DFT results

formula; space group; system; theory; result
aluminium nitride; -; nearest-neighbor Ga_Al–V_N pair, net charge -2, electron spin 1/2, roughly Cs local symmetry; DD-PBE0 on HSE06 geometries; "integrated spin density summed over all Al sites 0.66 electrons; integrated spin density summed over all Ga sites 0.05 electrons; integrated spin density summed over all N sites 0.28 electrons"
alpha-Al2O3; R-3c; Mg on Al's site next to Si on Al's site, charge +1, spin 1/2, about C1 symmetry; PBEsol on HSE06 geometries; "integrated spin density summed over all Al sites -0.01 electrons; integrated spin density summed over all Mg sites 0.00 electrons; integrated spin density summed over all O sites 1.00 electrons; integrated spin density summed over all Si sites 0.00 electrons"